{"formula": "interstitial molecular H₂ in amorphous In-Ga-Zn-O with In:Ga:Zn of 1:3:2", "case": "mean for sites next to voids, Fermi energy at the conduction band edge, with respect to gaseous H₂", "xc": "HSE06 (relaxed in HSE06)", "remark": "a learned potential made the glass; not checked against measurements", "formation energy (charge 0, where H2 stays whole) [eV]": 0.23}
{"formula": "interstitial O in amorphous In-Ga-Zn oxide (In:Ga:Zn = 1:4:1)", "case": "at a site where it rests at charge 0 as a peroxide ion, with O bonded to Ga at 1.90 Å, Zn at 2.00 Å, and O bonded to Ga at 2.00 Å, Ga at 2.18 Å, Fermi level at the conduction band minimum, against ½O2", "xc": "DD-PBE0", "remark": "a learned potential made the glass; not checked against measurements, and a related check on crystals missed; a single hole may be bound too weakly; one site in one model", "formation energy (charge -1) [eV]": -0.97}